According to CCSD(T)//PBE0-D3(BJ), the gas-phase reaction La(nPr)3 → LaH(nPr)2 + propene (remark: not checked against measurements; the saddle lies below the separated products) has a H_TS − H_reactants at 298 K, single step of 74.3 kJ/mol.
At the ωB97M-V//PBE0-D3(BJ) level, the gas-phase reaction HfEt(NMe2)3 → HfH(NMe2)3 + C2H4 (remark: not checked against measurements) shows a H_TS − H_reactants at 298 K, single step of 146.5 kJ/mol, a ΔG^‡ for one step at 298 K, 1 bar of 151 kJ/mol, a ΔG^‡ for one step at 500 K, 1 bar of 153 kJ/mol and a ΔG^‡ for one step at 700 K, 1 bar of 156 kJ/mol.
At the r2SCAN-D4//ωB97X-D3(BJ) level, the gas-phase reaction Hf(CH3O)(MeCp)2(CH3) + SiH(NH2)3 → HfH(CH3O)(MeCp)2 + Si(CH3)(NH2)3 (second reactant: a molecular model of a hydride on nitride; surface modeled: silicon nitride) (remark: not checked against measurements) shows a ΔH‡(298 K) relative to separated reactants on the singlet surface of 82.7 kJ/mol.
According to PBE0-D3(BJ), the gas-phase reaction InMe2(OiPr) + H2O → InMe2(OH) + iPrOH (remark: not checked against measurements; the saddle lies below the separated products; the reactants first form a complex; the barrier from the reactants' complex may be much higher) has a single-step enthalpy of the transition state relative to separated reactants at 298 K of -60.9 kJ/mol and an activation entropy at 298 K and 1 bar for a single step, relative to separated reactants of -163 J/(mol K).